DFT results

| Formula | Symmetry | Case | Theory | Remark | Nearest-neighbour distance of O in the bulk, charge state 0 [Å] | net charge on the oxygen atom from Löwdin population analysis, for the bulk defect with total charge 0 [e] | Relaxation volume in the bulk, charge state 0 [Å3] |
|---|---|---|---|---|---|---|---|
| SiC | F-43m | interstitial O at the C core of the 90° Shockley partial, Burgers vector 1/6⟨112⟩, line along ⟨110⟩, glide plane (111), core structure: glide set, with the double-period reconstruction, one defect per 12.3 Å of line | r²SCAN | - | 1.40 | -0.58 | 10.3 |
| C | Fd-3m | O on C's site at the Lomer edge dislocation, Burgers vector 1/2⟨110⟩, line along ⟨110⟩, glide plane (001), core structure: 5/7 ring, one defect per 10.1 Å of line | r²SCAN | the crystal between the cell's cores is strongly sheared | 1.42 | -0.28 | 4.3 |